Computed values

When orthorhombic La(CN2)F in Cmcm, orthorhombic is calculated with the study of doping limits (r2SCAN, against HSE06's band edges), the n-type doping limit below the conduction-band bottom is 0.31 eV and the p-type doping limit above the valence-band top is 2.01 eV.